DFT results

When Ba4In2Se5Te2 (space group P4/mbm, #127) is calculated with perturbation theory (r²SCAN), the clamped-ion permittivity ε_∞ used for AMSET transport calculations is 6.2.

We ran perturbation theory (r²SCAN) on Cd2CuGaTe4 (space group I-42m, #121) and found that its clamped-ion permittivity ε_∞ used for AMSET transport calculations is 9.5.

We ran perturbation theory (r²SCAN) on cubic Na3SbSe4 (space group I-43m) and found that its clamped-ion permittivity ε_∞ used for AMSET transport calculations is 5.4.

When CuCd2AlTe4 (space group I-42m) is calculated with perturbation theory (r²SCAN), the clamped-ion permittivity ε_∞ used for AMSET transport calculations is 8.1.

We ran perturbation theory (r²SCAN) on Zn2Al2S5 (space group C2) (temperature: 300, bands: hse06, carriers: electrons, doping: 19) and found that its clamped-ion permittivity ε_∞ used for AMSET transport calculations is 4.9.

We ran perturbation theory (r²SCAN) on Cd3MgSe4 (space group P-43m, #215) and found that its clamped-ion permittivity ε_∞ used for AMSET transport calculations is 5.7.

When orthorhombic InLiS2 is calculated with perturbation theory (r²SCAN), the clamped-ion permittivity ε_∞ used for AMSET transport calculations is 4.6.

We ran perturbation theory (r²SCAN) on c-AsB and found that its clamped-ion permittivity ε_∞ used for AMSET transport calculations is 9.3.

We ran perturbation theory (r²SCAN) on CdGaSbTe (space group R3m, #160) and found that its clamped-ion permittivity ε_∞ used for AMSET transport calculations is 12.2.

We ran perturbation theory (r²SCAN) on Li2O2Pt (space group Immm, #71) and found that its clamped-ion permittivity ε_∞ used for AMSET transport calculations is 5.0.

When In2S8Zn5 (space group I-4m2, #119) is calculated with perturbation theory (r²SCAN), the clamped-ion permittivity ε_∞ used for AMSET transport calculations is 5.6.

When ZnInAsS (space group R3m) (temperature: 600, bands: hse06, carriers: holes, doping: 19) is calculated with perturbation theory (r²SCAN), the clamped-ion permittivity ε_∞ used for AMSET transport calculations is 8.4.